At the HSE06 hybrid DFT level, CuB6S3 (R-3) shows a calculated direct gap Eg^dir of 1.72 eV.
At the PET-OMat level, Co4LaKP4 (P4/mmm) shows a thermal pressure coefficient at room temperature from a machine-learning potential of 2.16 MPa/K.